First-principles data

Within r²SCAN+rVV10 on r²SCAN geometries, one impact of a neutral 15 eV Ar atom on Cl-terminated Si(100)-(2×1) (one Cl per dimer atom) (incident along the normal, aimed at a point 0.1 Å from the middle of the widest gap between the top atoms, on a line that passes 1.90 Å from Si 1.2 Å below the top and 0.15 Å from Si 2.5 Å below the top, slab at 0 K, at the moment of the greatest force on the projectile) (remark: not checked against measurements; one trajectory, not a mean) is found to have a potential energy relative to the slab at rest and the projectile at infinity of 9.17 eV.
Within DFT (r2SCAN), one impact of a neutral 6.8 eV Xe atom on bare (111) face of Pt (incident at 45° from the normal, on a line that passes 1.09 Å from Pt at the top and 1.00 Å from Pt at the top, slab at 0 K, at the moment of the greatest force on the projectile) (remark: not checked against measurements; one trajectory, not a mean) is found to have a potential energy relative to the slab at rest and the projectile at infinity of 3.09 eV.
One impact of a neutral 8 eV He atom on bare W(100) (incident along the normal, on a line that passes 1.19 Å from W at the top and 1.11 Å from W 1.5 Å below the top, slab at 0 K, at the moment of the greatest force on the projectile) was studied in RPBE on r²SCAN geometries (remark: not checked against measurements; one trajectory, not a mean), where its potential energy relative to the slab at rest and the projectile at infinity equals 4.32 eV.
Within RPBE on r²SCAN geometries, one impact of a neutral 25 eV Ar atom on chlorinated monoclinic HfO2(-111), with 2.3 terminal Cl and 6.9 bridging Cl per nm² (incident along the normal, aimed at a point 0.1 Å from the highest atom, which is Cl, on a line that passes 0.07 Å from Cl 2.1 Å above the top and 0.70 Å from Hf 0.2 Å below the top, slab at 0 K, at the moment of the greatest force on the projectile) (remark: not checked against measurements; one trajectory, not a mean) is found to have a potential energy relative to the slab at rest and the projectile at infinity of 12.92 eV.
Within r²SCAN+rVV10 on r²SCAN geometries, one impact of a neutral 14 eV Ar atom on (0001) graphite surface (incident at 60° from the normal, on a line that passes 1.79 Å from C at the top and 1.37 Å from C at the top, slab at 0 K, at the moment of the greatest force on the projectile) (remark: not checked against measurements; one trajectory, not a mean) is found to have a potential energy relative to the slab at rest and the projectile at infinity of 2.52 eV.
Within DFT (r2SCAN), one impact of a neutral 5 eV H atom on bare (111) face of Cu (incident along the normal, aimed at a point 0.1 Å from the highest Cu atom, on a line that passes 0.10 Å from Cu at the top and 1.36 Å from Cu 2.1 Å below the top, slab at 0 K, at the moment of the greatest force on the projectile) (remark: not checked against measurements; one trajectory, not a mean; leaves out the loss to the electrons, which may be larger) is found to have a potential energy relative to the slab at rest and the projectile at infinity of 4.73 eV.